Relaxed structures from a DFT study of these cases:
- an N dangling bond (backed by two Si and one Ga) with added F near the interface of Si3N4 on the polar faces of Al0.25Ga0.75N
- an N dangling bond (backed by two Si and one Ga) near the interface of Si3N4 on the polar faces of Al0.25Ga0.75N

They can include metastable forms and reference structures, such as a clean host or a free molecule. Learned potentials proposed many of the starting structures, and made any amorphous part.

A periodic cell (Al20FGa55H20N146Si50, charge -2), relaxed in r2SCAN:
292
Lattice="11.4786 0 0 -0.4415 11.4701 0 -0.3003 -0.2072 23.7841" pbc="T T T"
H 7.264 10.317 0.011
N 10.186 1.199 0.472
N 0.029 6.63 0.538
N 9.16 4.406 0.677
N 6.98 1.978 0.77
N 3.82 2.714 0.829
N 0.737 3.521 0.835
N 6.079 5.026 0.762
N 2.115 8.897 0.827
N 10.552 9.68 0.809
N 4.294 11.078 0.771
N 1.625 0.415 0.932
N 3.093 5.806 0.928
N 8.291 7.371 0.913
N 5.234 8.041 0.899
N 7.458 10.422 0.997
Ga 8.73 2.496 1.24
Al 0.395 1.677 1.349
Ga 10.129 7.857 1.328
Al 9.239 10.968 1.307
Ga 6.526 0.277 1.419
Ga 3.349 0.892 1.43
Ga 5.679 3.187 1.391
Ga 2.569 4.099 1.449
Ga 10.938 4.871 1.396
Ga 7.823 5.572 1.442
Al 4.753 6.268 1.443
Ga 1.781 7.047 1.366
Al 0.829 10.187 1.404
Ga 6.976 8.633 1.537
Ga 3.891 9.33 1.488
N 8.78 2.514 3.242
N 9.219 10.937 3.22
N 0.35 1.753 3.259
N 5.655 3.32 3.346
N 10.953 4.846 3.303
N 10.092 7.843 3.282
N 0.852 10.073 3.31
N 6.52 0.206 3.362
N 3.484 0.953 3.372
N 2.568 4.058 3.392
N 7.814 5.547 3.361
N 4.815 6.329 3.362
N 1.728 7.111 3.357
N 6.938 8.614 3.441
N 3.889 9.318 3.409
Ga 1.677 0.443 3.919
Ga 10.088 1.241 3.939
Ga 6.989 2.012 3.937
Al 3.033 5.83 3.926
Ga 10.537 9.65 3.93
Ga 3.895 2.753 3.983
Ga 0.796 3.517 3.962
Ga 9.19 4.284 3.951
Al 6.077 5.056 3.974
Ga -0.041 6.61 3.987
Ga 8.321 7.343 3.978
Al 5.208 8.078 4.014
Al 2.129 8.854 3.993
Ga 7.448 10.434 3.972
Ga 4.338 11.142 4.033
N 2.991 5.847 5.841
N 1.689 0.458 5.877
N 10.088 1.227 5.878
N 6.982 1.956 5.898
N 3.891 2.751 5.915
N 0.767 3.546 5.905
N 9.241 4.297 5.891
N 6.096 5.042 5.853
N -0.037 6.561 5.927
N 8.325 7.359 5.905
N 5.185 8.13 5.888
N 2.159 8.85 5.886
N 10.525 9.653 5.871
N 7.418 10.456 5.914
N 4.367 11.126 5.975
Al 6.546 0.21 6.544
Ga 8.759 2.494 6.531
Ga 5.663 3.257 6.545
Ga 2.564 4.051 6.524
Al 10.972 4.804 6.517
Ga 7.864 5.556 6.505
Ga 4.766 6.32 6.529
Al 1.714 7.096 6.499
Ga 10.104 7.874 6.536
Ga 6.97 8.647 6.52
Al 3.885 9.364 6.532
Ga 3.451 0.964 6.562
Ga 0.376 1.736 6.557
Ga 0.823 10.142 6.553
Ga 9.206 10.922 6.561
N 6.541 0.214 8.435
N 10.973 4.797 8.393
N 7.816 5.551 8.43
N 1.718 7.097 8.38
N 3.914 9.328 8.412
N 3.43 1.003 8.503
N 0.418 1.699 8.498
N 8.76 2.495 8.461
N 5.628 3.282 8.492
N 2.611 4.008 8.466
N 4.82 6.317 8.478
N 10.095 7.905 8.461
N 6.94 8.632 8.452
N 0.839 10.187 8.502
N 9.213 10.928 8.494
Ga 9.193 4.307 9.042
Ga -0.05 6.599 9.034
Ga 8.307 7.359 9.026
Al 5.216 8.095 9.045
Ga 6.983 1.992 9.117
Al 3.889 2.756 9.111
Ga 0.828 3.516 9.126
Al 6.099 5.031 9.064
Ga 3.007 5.81 9.107
Ga 2.14 8.864 9.139
Ga 7.442 10.419 9.133
Ga 4.314 11.136 9.08
Al 1.72 0.455 9.154
Ga 10.11 1.239 9.173
Ga 10.547 9.693 9.209
N 6.116 5 10.949
N -0.027 6.633 10.95
N 8.327 7.372 10.927
N 5.202 8.087 10.925
N 1.732 0.433 11.026
N 3.892 2.766 11.002
N 9.178 4.314 10.956
N 2.952 5.832 11.046
N 4.279 11.047 11.002
N 10.11 1.327 11.093
N 7.036 1.982 11.078
N 0.797 3.506 11.057
N 2.165 8.811 11.094
N 7.456 10.418 11.07
N 10.537 9.718 11.165
Ga 10.966 4.845 11.521
Ga 6.487 0.157 11.637
Al 8.799 2.566 11.605
Ga 5.656 3.223 11.643
Ga 7.85 5.616 11.594
Ga 4.767 6.27 11.563
Ga 10.091 7.899 11.594
Ga 6.986 8.617 11.57
Al 3.914 9.275 11.614
Ga 3.467 0.959 11.705
Al 1.659 7.074 11.681
Al 0.428 1.626 11.795
Ga 2.548 4.022 11.797
Ga 0.873 10.162 11.9
Ga 9.202 11.064 11.953
F 0.012 0.139 12.972
H 1.133 2.191 13.109
H 3.689 1.122 13.282
N 5.982 -0.03 13.443
N 8.934 2.961 13.403
N 10.786 5.196 13.456
N 8.065 5.778 13.507
N 4.997 6.107 13.46
N 9.988 7.809 13.492
N 6.968 8.278 13.456
N 1.39 7.142 13.558
N 4.051 8.686 13.566
N 8.852 0.097 13.688
N 5.534 3.146 13.723
N 2.92 4.3 13.672
N 1.573 9.815 13.839
H -0.033 4.528 13.883
Si 9.133 4.568 13.95
H 4.261 9.63 13.939
H 6.506 3.378 13.96
Si 8.392 7.423 14.006
Si 5.48 7.616 14.044
Si -0.221 6.835 14.113
Si 4.527 4.656 14.208
H 0.475 2.701 14.29
Si 2.375 8.345 14.323
Si 6.931 11.195 14.44
Si 5.555 1.319 14.454
Si 8.787 1.653 14.506
N 0.517 3.403 15.053
Si 2.141 3.897 15.128
Si 0.834 10.601 15.092
N 7.185 1.397 15.161
N 1.455 0.803 15.389
N 9.183 4.345 15.621
N 10.638 10.589 15.584
N 3.329 2.725 15.716
N 8.457 7.865 15.719
N 4.599 0.452 15.794
N 10.03 1.825 15.764
N 5.683 7.644 15.761
N 6.553 10.182 15.772
N 4.685 4.822 15.948
N -0.394 6.793 15.877
Si 10.569 3.435 16.036
N 2.802 8.037 16.02
Si -0.192 0.763 16.102
Si 2.955 1.163 16.146
H 9.068 5.157 16.211
N 1.934 5.251 16.27
Si 7.023 8.607 16.277
Si 4.509 3.326 16.831
Si 9.8 7.602 16.75
Si 4.366 7.921 16.752
N 1.298 10.046 16.768
Si 5.243 10.859 16.756
H 6.382 2.042 16.894
Si 0.475 5.738 17.007
Si 3.432 5.386 17.058
Si -0.35 10.197 17.177
Si 2.508 9.167 17.447
N 4.246 9.561 17.407
N 11.035 4.2 17.482
N 5.678 2.357 17.577
H 6.79 6.048 17.694
N 2.552 1.35 17.805
N 10.32 8.906 17.825
N -0.173 0.315 17.877
N 9.381 6.448 17.947
N 6.845 0.115 18.032
N 4.051 6.69 17.96
N 7.077 8.766 18.004
N 3.482 3.997 18.065
H 1.927 0.647 18.173
H 8.756 2.127 18.447
N 0.591 6.727 18.457
Si 7.913 5.996 18.642
Si 7.36 10.356 18.729
Si 2.64 2.732 18.791
Si 10.039 3.881 18.912
Si 5.914 1.272 18.992
N 9.606 2.199 19.005
N 8.332 4.431 19.196
Si 10.547 6.511 19.228
N 2.094 8.842 19.199
Si 10.339 0.678 19.274
N 8.959 10.66 19.384
Si 10.1 9.292 19.508
Si 6.485 8.126 19.561
Si 4.258 6.278 19.674
N 4.962 -0.054 19.812
N 1.262 3.027 19.826
Si 1.591 7.263 19.794
N 10.897 4.976 19.947
N 3.76 2.317 20.007
N 5.409 4.906 20.029
N 2.55 5.857 20.14
N 7.481 6.864 20.101
N 4.88 7.923 20.13
N 6.37 2.478 20.225
N 9.889 7.767 20.189
N 6.619 9.753 20.17
Si 7.087 4.044 20.287
N 2.123 0.313 20.379
Si 1.703 10.058 20.438
Si 1.097 4.653 20.466
N -0.042 9.881 20.478
Si 3.754 0.749 20.647
Si 4.869 3.372 20.606
Si 4.768 9.74 20.65
Si 1.107 1.594 20.908
N 10.968 0.933 21.006
H -0.399 10.699 20.986
Si 8.674 7.372 21.322
N 0.694 7.367 21.428
H 0.156 8.233 21.385
N 3.126 9.873 21.535
Si 7.245 10.092 21.765
N 8.351 0.281 22.021
N 7.333 4.316 22.032
N 0.756 4.828 22.186
N 9.526 6.029 22.225
N 8.185 8.743 22.181
N 4.057 0.941 22.331
N 4.495 3.648 22.27
N 5.519 10.15 22.261
H 7.55 0.819 22.374
Si 9.793 1.255 22.369
N 1.65 2.295 22.396
N 10.091 3.035 22.381
H 5.463 6.142 22.395
Si -0.18 6.242 22.499
Si 8.941 4.403 22.686
Si 5.752 4.749 22.791
Si 4.036 10.827 22.804
Si 3.408 2.413 22.891
Si 0.354 3.349 22.896
H 1.891 8.67 23.59
H 10.197 9.448 23.569
H 7.935 7.324 23.686
H 4.964 7.894 23.662

A periodic cell (Al20FGa55H20N146Si50, charge +1, net moment 1 μB), relaxed in r2SCAN:
292
Lattice="11.4786 0 0 -0.4415 11.4701 0 -0.3003 -0.2072 23.7841" pbc="T T T"
H 7.236 10.316 0.018
N 10.177 1.198 0.476
N 0.021 6.629 0.542
N 9.154 4.405 0.683
N 6.969 1.978 0.787
N 3.814 2.711 0.842
N 0.729 3.518 0.845
N 6.069 5.025 0.772
N 2.105 8.895 0.839
N 10.542 9.678 0.815
N 4.284 11.078 0.78
N 3.08 5.8 0.95
N 8.281 7.367 0.915
N 5.221 8.039 0.908
N 1.617 0.414 0.95
N 7.444 10.42 1.002
Ga 8.722 2.495 1.238
Ga 10.117 7.854 1.323
Al 9.226 10.964 1.303
Ga 6.515 0.275 1.424
Ga 3.34 0.89 1.439
Al 0.383 1.675 1.355
Ga 5.668 3.187 1.399
Ga 10.93 4.871 1.399
Ga 7.815 5.57 1.443
Al 4.742 6.267 1.448
Ga 1.77 7.046 1.37
Al 0.818 10.184 1.408
Ga 2.558 4.093 1.458
Ga 6.965 8.629 1.536
Ga 3.881 9.327 1.493
N 8.768 2.512 3.25
N 9.204 10.932 3.223
N 0.336 1.75 3.273
N 10.943 4.843 3.311
N 10.079 7.837 3.285
N 0.839 10.072 3.323
N 6.504 0.202 3.373
N 3.47 0.949 3.39
N 5.638 3.317 3.36
N 2.555 4.05 3.408
N 7.803 5.544 3.367
N 4.803 6.326 3.371
N 1.714 7.108 3.369
N 6.926 8.608 3.447
N 3.876 9.317 3.421
Ga 1.662 0.44 3.913
Ga 10.072 1.235 3.93
Ga 6.976 2.01 3.922
Ga 9.18 4.284 3.943
Al 3.021 5.825 3.916
Ga 10.521 9.643 3.915
Ga 3.88 2.749 3.986
Ga 0.781 3.516 3.957
Al 6.065 5.054 3.968
Ga -0.055 6.607 3.984
Ga 8.31 7.339 3.969
Al 5.196 8.073 4.009
Al 2.116 8.85 3.988
Ga 7.434 10.428 3.959
Ga 4.323 11.138 4.031
N 2.977 5.838 5.848
N 1.673 0.454 5.901
N 10.07 1.22 5.885
N 6.964 1.953 5.899
N 3.872 2.742 5.941
N 0.751 3.542 5.915
N 9.229 4.298 5.896
N 6.083 5.04 5.856
N -0.054 6.556 5.938
N 8.312 7.356 5.909
N 5.17 8.123 5.893
N 2.144 8.843 5.893
N 10.508 9.643 5.867
N 7.399 10.448 5.914
N 4.347 11.123 5.996
Al 6.534 0.208 6.519
Ga 0.353 1.738 6.534
Ga 8.739 2.498 6.496
Ga 5.652 3.258 6.519
Ga 2.543 4.05 6.509
Al 10.958 4.801 6.511
Ga 7.851 5.555 6.489
Ga 4.752 6.313 6.511
Al 1.697 7.088 6.484
Ga 10.089 7.868 6.525
Ga 6.956 8.638 6.499
Al 3.87 9.354 6.514
Ga 0.801 10.126 6.524
Ga 9.187 10.906 6.528
Ga 3.434 0.956 6.555
N 6.527 0.212 8.432
N 8.73 2.503 8.44
N 10.969 4.788 8.41
N 7.802 5.55 8.428
N 1.704 7.089 8.378
N 6.921 8.62 8.447
N 3.899 9.316 8.415
N 0.38 1.7 8.51
N 5.611 3.285 8.487
N 2.585 4.005 8.48
N 4.803 6.306 8.477
N 10.082 7.904 8.47
N 0.811 10.164 8.496
N 9.187 10.901 8.48
N 3.407 0.987 8.571
Ga 9.177 4.311 9.017
Al 6.089 5.032 9.047
Ga -0.064 6.599 9.022
Ga 8.293 7.353 9.009
Al 5.205 8.076 9.026
Ga 4.329 11.099 9.024
Al 1.65 0.425 9.086
Ga 10.043 1.221 9.086
Ga 6.963 2.003 9.073
Al 3.885 2.781 9.067
Ga 0.812 3.518 9.11
Ga 2.996 5.814 9.085
Ga 2.123 8.848 9.104
Ga 7.416 10.396 9.09
Ga 10.525 9.683 9.194
N 9.172 4.315 10.938
N -0.038 6.635 10.946
N 8.319 7.377 10.919
N 5.186 8.076 10.915
N 1.63 0.421 11.021
N 10.032 1.284 11.016
N 3.887 2.76 11.011
N 6.103 4.994 10.95
N 2.94 5.831 11.04
N 4.277 11.033 11.036
N 7.019 1.996 11.052
N 0.794 3.482 11.125
N 2.156 8.804 11.077
N 7.402 10.409 11.051
N 10.53 9.752 11.211
Ga 3.422 0.936 11.275
Al 0.304 1.692 11.533
Ga 10.937 4.865 11.527
Ga 6.495 0.205 11.588
Al 8.778 2.578 11.563
Ga 5.666 3.232 11.639
Ga 7.846 5.619 11.585
Ga 4.759 6.266 11.558
Ga 10.075 7.897 11.602
Ga 6.964 8.593 11.556
Al 3.9 9.234 11.611
Al 1.642 7.066 11.675
Ga 2.557 4.067 11.791
Ga 0.896 10.087 11.878
Ga 9.108 11.028 11.852
F 0.184 1.367 13.191
H 3.237 0.766 13.427
H 3.236 1.524 13.382
N 8.942 2.952 13.364
N 6.961 8.291 13.449
N 6.073 0.2 13.459
N 10.779 5.195 13.455
N 8.052 5.77 13.5
N 4.975 6.113 13.457
N 1.376 7.157 13.547
N 9.978 7.805 13.491
N 4.049 8.697 13.558
N 8.91 0.055 13.651
N 2.937 4.238 13.663
N 5.556 3.151 13.781
N 1.583 9.852 13.819
H -0.039 4.519 13.876
Si 9.129 4.564 13.941
H 6.536 3.418 13.952
Si 8.384 7.42 14.01
Si 5.479 7.616 14.048
H 4.226 9.612 13.998
Si -0.232 6.835 14.121
Si 4.527 4.671 14.231
H 0.436 2.619 14.342
Si 2.365 8.341 14.324
Si 8.935 1.63 14.434
Si 7.005 11.141 14.45
Si 5.626 1.431 14.612
N 0.528 3.382 15.013
N 7.302 1.366 15.13
Si 2.143 3.894 15.138
Si 0.872 10.592 15.13
N 1.514 0.793 15.406
N 9.176 4.317 15.608
N 10.667 10.611 15.56
N 10.074 1.816 15.74
N 3.36 2.726 15.716
N 8.451 7.858 15.715
N 4.651 0.482 15.805
N 5.68 7.65 15.756
N 6.551 10.174 15.758
N -0.402 6.791 15.871
Si 10.581 3.439 16.033
N 4.67 4.849 15.956
N 2.8 8.035 16.004
Si -0.146 0.766 16.128
Si 2.981 1.179 16.195
H 9.039 5.12 16.208
N 1.92 5.253 16.245
Si 7.026 8.589 16.294
Si 4.361 7.919 16.75
Si 9.793 7.593 16.756
N 1.293 10.016 16.77
Si 5.26 10.85 16.792
Si 4.51 3.366 16.859
H 6.479 2.177 17.015
Si 0.467 5.743 17.012
Si 3.402 5.408 17.067
Si -0.362 10.189 17.172
N 4.237 9.566 17.385
N 11.047 4.197 17.471
Si 2.503 9.151 17.474
N 5.679 2.402 17.602
H 6.797 6.046 17.689
N 2.56 1.358 17.826
N 10.296 8.909 17.811
N -0.159 0.314 17.871
N 9.385 6.434 17.943
N 6.836 0.134 18.026
N 4.03 6.707 17.962
N 7.065 8.782 18.003
N 3.454 4.012 18.061
H 1.954 0.645 18.205
N 0.593 6.738 18.447
H 8.687 2.142 18.613
Si 7.913 5.99 18.647
Si 7.359 10.367 18.743
Si 2.647 2.741 18.819
Si 10.042 3.882 18.913
Si 5.886 1.28 19.03
N 9.628 2.203 18.988
N 8.335 4.426 19.198
Si 10.551 6.511 19.231
N 2.096 8.841 19.204
Si 10.348 0.681 19.284
N 8.961 10.671 19.369
Si 10.094 9.292 19.508
Si 6.487 8.129 19.573
Si 4.257 6.277 19.689
N 4.96 -0.067 19.812
N 1.281 3.026 19.846
Si 1.588 7.262 19.805
N 10.911 4.975 19.937
N 3.814 2.297 19.973
N 5.407 4.901 20.022
N 2.55 5.857 20.141
N 7.482 6.863 20.097
N 4.88 7.925 20.129
N 6.393 2.476 20.242
N 9.884 7.767 20.181
N 6.622 9.758 20.174
Si 7.094 4.051 20.302
N 2.123 0.318 20.377
Si 1.7 10.061 20.445
Si 1.103 4.654 20.483
N -0.044 9.886 20.462
Si 4.883 3.37 20.625
Si 3.756 0.738 20.658
Si 4.765 9.73 20.667
Si 1.106 1.589 20.926
N 10.969 0.928 21.009
H -0.404 10.698 20.98
Si 8.676 7.371 21.328
N 0.688 7.365 21.422
H 0.147 8.229 21.38
N 3.123 9.878 21.537
Si 7.245 10.095 21.776
N 8.347 0.284 22.016
N 7.327 4.326 22.04
N 0.755 4.828 22.194
N 9.527 6.027 22.221
N 8.186 8.745 22.178
H 7.542 0.828 22.35
N 4.058 0.943 22.334
N 4.487 3.647 22.275
N 5.514 10.148 22.266
Si 9.787 1.255 22.378
N 1.649 2.293 22.409
N 10.088 3.035 22.382
H 5.448 6.143 22.399
Si -0.183 6.24 22.507
Si 8.938 4.404 22.693
Si 5.744 4.753 22.803
Si 4.033 10.828 22.816
Si 3.403 2.411 22.906
Si 0.349 3.348 22.905
H 1.881 8.668 23.601
H 10.192 9.447 23.574
H 7.922 7.318 23.688
H 4.948 7.89 23.671

A periodic cell (Al20FGa55H20N146Si50), relaxed in HSE06:
292
Lattice="11.4786 0 0 -0.4415 11.4701 0 -0.3003 -0.2072 23.7841" pbc="T T T"
H 7.308 10.314 0.02
N 10.197 1.205 0.477
N 0.036 6.634 0.536
N 9.17 4.41 0.678
N 6.992 1.982 0.8
N 3.831 2.719 0.831
N 0.749 3.526 0.838
N 6.089 5.029 0.762
N 2.125 8.901 0.838
N 10.563 9.684 0.825
N 4.304 11.08 0.77
N 8.305 7.374 0.92
N 5.245 8.043 0.91
N 1.637 0.418 0.959
N 3.101 5.807 0.959
N 7.473 10.422 1.008
Ga 8.744 2.5 1.242
Ga 10.14 7.86 1.331
Al 9.254 10.972 1.318
Ga 6.539 0.275 1.417
Ga 3.365 0.897 1.43
Al 0.406 1.681 1.353
Ga 5.687 3.193 1.392
Ga 10.949 4.875 1.391
Ga 7.832 5.574 1.438
Al 4.765 6.269 1.449
Ga 1.789 7.052 1.366
Al 0.841 10.19 1.417
Ga 2.578 4.097 1.454
Ga 6.988 8.633 1.54
Ga 3.902 9.331 1.487
N 9.233 10.936 3.235
N 0.361 1.756 3.269
N 8.796 2.513 3.251
N 10.966 4.844 3.303
N 10.107 7.839 3.291
N 0.867 10.073 3.325
N 6.532 0.203 3.367
N 3.5 0.955 3.376
N 5.665 3.321 3.352
N 2.58 4.053 3.401
N 7.828 5.544 3.361
N 4.832 6.327 3.37
N 1.738 7.11 3.363
N 6.952 8.612 3.449
N 3.904 9.319 3.412
Ga 1.694 0.447 3.902
Ga 10.102 1.241 3.937
Ga 7.001 2.012 3.919
Ga 9.206 4.285 3.944
Al 3.047 5.827 3.912
Ga 10.552 9.645 3.925
Ga 3.909 2.754 3.984
Ga 0.808 3.52 3.957
Al 6.092 5.053 3.971
Ga -0.026 6.603 3.982
Ga 8.333 7.337 3.967
Al 5.22 8.076 4.007
Al 2.147 8.849 3.986
Ga 7.458 10.433 3.964
Ga 4.349 11.141 4.027
N 3.009 5.837 5.841
N 1.707 0.459 5.875
N 10.105 1.222 5.893
N 6.994 1.955 5.892
N 3.905 2.746 5.926
N 0.784 3.539 5.912
N 9.259 4.295 5.893
N 6.115 5.036 5.857
N -0.018 6.546 5.929
N 8.34 7.35 5.902
N 5.2 8.122 5.886
N 2.179 8.842 5.886
N 10.546 9.643 5.878
N 7.431 10.45 5.919
N 4.376 11.124 5.977
Al 6.553 0.211 6.52
Ga 0.4 1.733 6.54
Ga 8.765 2.496 6.502
Ga 5.677 3.253 6.532
Ga 2.579 4.047 6.514
Al 10.99 4.792 6.515
Ga 7.881 5.549 6.493
Ga 4.782 6.314 6.51
Al 1.733 7.086 6.481
Ga 10.122 7.853 6.506
Ga 6.984 8.633 6.49
Al 3.907 9.359 6.516
Ga 0.854 10.142 6.518
Ga 9.22 10.91 6.535
Ga 3.464 0.96 6.557
N 6.544 0.215 8.424
N 8.76 2.498 8.444
N 10.999 4.773 8.411
N 7.838 5.541 8.43
N 1.74 7.087 8.372
N 10.117 7.873 8.44
N 6.956 8.611 8.434
N 3.942 9.324 8.407
N 3.437 0.995 8.52
N 0.438 1.694 8.51
N 5.644 3.275 8.492
N 2.624 4.002 8.475
N 4.838 6.307 8.47
N 0.884 10.184 8.482
N 9.228 10.901 8.501
Ga 9.207 4.299 9.037
Ga -0.022 6.579 9.016
Ga 8.325 7.346 9.005
Al 5.234 8.08 9.024
Ga 7.413 10.395 9.049
Ga 10.107 1.255 9.066
Ga 6.991 1.99 9.103
Al 3.908 2.752 9.098
Ga 0.858 3.511 9.123
Al 6.117 5.025 9.051
Ga 3.035 5.807 9.087
Ga 2.177 8.847 9.101
Ga 10.613 9.639 9.098
Ga 4.324 11.129 9.066
Al 1.732 0.443 9.154
N 6.138 4.996 10.945
N 0.001 6.614 10.939
N 8.354 7.37 10.913
N 5.226 8.082 10.912
N 10.089 1.289 11.024
N 3.908 2.76 10.998
N 9.203 4.289 10.962
N 2.978 5.835 11.033
N 7.44 10.401 11.026
N 4.286 11.046 11.006
N 1.698 0.439 11.082
N 7.047 1.969 11.078
N 0.831 3.49 11.114
N 2.201 8.796 11.07
N 10.638 9.673 11.081
Ga 9.238 10.936 11.383
Ga 10.976 4.849 11.535
Ga 6.487 0.166 11.642
Al 0.374 1.708 11.641
Al 8.792 2.553 11.622
Ga 5.673 3.228 11.632
Ga 7.872 5.61 11.587
Ga 4.793 6.269 11.557
Ga 10.117 7.866 11.583
Ga 6.997 8.583 11.562
Al 3.944 9.262 11.603
Ga 3.489 0.962 11.695
Al 1.682 7.063 11.676
Ga 2.609 4.054 11.78
Ga 0.968 10.101 11.856
H 0.255 1.556 13.216
H 3.708 1.161 13.295
N 8.924 2.989 13.419
F 9.384 10.843 13.404
N 5.975 -0.001 13.455
N 10.798 5.216 13.458
N 8.077 5.803 13.499
N 5.005 6.115 13.455
N 1.39 7.17 13.544
N 9.994 7.826 13.477
N 6.969 8.303 13.453
N 4.047 8.699 13.556
N 5.532 3.154 13.715
N 2.932 4.292 13.658
N 1.543 9.847 13.826
N 8.781 0.21 13.888
H -0.027 4.547 13.894
Si 9.15 4.606 13.944
H 4.261 9.639 13.929
H 6.504 3.377 13.952
Si 8.396 7.446 14.007
Si 5.479 7.626 14.046
Si -0.217 6.858 14.114
Si 4.532 4.666 14.211
H 0.431 2.657 14.321
Si 2.371 8.367 14.318
Si 5.489 1.361 14.442
Si 6.828 11.211 14.544
Si 8.781 1.811 14.649
N 0.537 3.407 15.013
N 7.168 1.423 15.148
Si 2.158 3.915 15.125
Si 0.856 10.616 15.13
N 1.471 0.824 15.391
N 9.203 4.351 15.611
N 10.654 10.642 15.598
N 3.349 2.739 15.703
N 8.457 7.89 15.715
N 4.597 0.467 15.798
N 10.064 1.877 15.823
N 5.676 7.655 15.759
N 6.514 10.179 15.819
N 4.678 4.835 15.945
N -0.395 6.815 15.869
Si 10.614 3.485 16.044
N 2.795 8.063 16.008
Si -0.16 0.798 16.155
Si 2.967 1.186 16.161
H 9.034 5.132 16.23
N 1.93 5.267 16.252
Si 7.015 8.601 16.301
Si 4.507 3.344 16.841
Si 9.799 7.616 16.755
Si 4.357 7.936 16.75
N 1.294 10.053 16.772
Si 5.215 10.872 16.81
H 6.373 2.045 16.919
Si 0.479 5.773 17.011
Si 3.423 5.402 17.056
Si -0.355 10.216 17.194
N 4.225 9.567 17.415
N 11.062 4.24 17.483
Si 2.497 9.166 17.464
N 5.661 2.362 17.583
H 6.799 6.068 17.701
N 2.546 1.379 17.803
N 10.309 8.924 17.821
N -0.155 0.332 17.896
N 9.39 6.455 17.944
N 6.822 0.13 18.043
N 4.035 6.709 17.954
N 7.074 8.776 18.016
N 3.475 4.014 18.06
H 1.951 0.664 18.191
N 0.596 6.758 18.448
H 8.724 2.167 18.569
Si 7.922 6.012 18.652
Si 7.352 10.372 18.738
Si 2.65 2.748 18.806
Si 10.054 3.907 18.918
Si 5.888 1.293 19.015
N 9.638 2.228 19.005
N 8.345 4.447 19.2
Si 10.556 6.533 19.23
N 2.091 8.854 19.201
Si 10.347 0.698 19.297
N 8.957 10.684 19.373
Si 10.094 9.31 19.51
Si 6.488 8.134 19.575
Si 4.258 6.29 19.674
N 4.963 -0.051 19.816
N 1.281 3.045 19.838
Si 1.59 7.275 19.799
N 10.918 5 19.944
N 3.795 2.311 19.987
N 5.41 4.919 20.03
N 2.55 5.87 20.135
N 7.485 6.87 20.108
N 4.88 7.934 20.125
N 6.383 2.5 20.224
N 9.884 7.784 20.185
N 6.622 9.762 20.175
Si 7.093 4.071 20.293
N 2.124 0.329 20.37
Si 1.704 10.073 20.437
Si 1.111 4.673 20.476
N -0.04 9.898 20.466
Si 4.882 3.38 20.613
Si 3.756 0.746 20.657
Si 4.77 9.751 20.655
Si 1.116 1.609 20.915
N 10.978 0.941 21.015
H -0.394 10.713 20.979
Si 8.677 7.381 21.327
N 0.686 7.371 21.411
H 0.142 8.232 21.361
N 3.129 9.896 21.527
Si 7.249 10.1 21.77
N 8.363 0.283 22.03
N 7.339 4.33 22.033
N 0.762 4.836 22.19
N 9.531 6.036 22.222
N 8.183 8.749 22.183
N 4.059 0.949 22.334
N 4.5 3.652 22.27
N 5.521 10.157 22.258
H 7.56 0.829 22.356
Si 9.803 1.26 22.384
N 1.66 2.305 22.401
N 10.1 3.04 22.388
H 5.457 6.147 22.397
Si -0.18 6.245 22.496
Si 8.949 4.41 22.689
Si 5.757 4.756 22.791
Si 4.043 10.836 22.805
Si 3.414 2.421 22.895
Si 0.36 3.355 22.899
H 1.893 8.683 23.602
H 10.215 9.46 23.587
H 7.952 7.33 23.695
H 4.977 7.886 23.675
